Computed values

- MgLa2HfO6 in R-3, rhombohedral: PBEsol directional harmonic mean hole mass ⟨1/m_h*⟩⁻¹ 1.051 m0
- LiZnAs in P63/mmc: PBEsol C13 17.76 GPa, C33 32.13 GPa, C44 14.36 GPa, Poisson's ratio (Hill) 0.284, polycrystalline P-wave velocity 4.043 km/s, transverse sound velocity v_t of the polycrystalline aggregate 2.221 km/s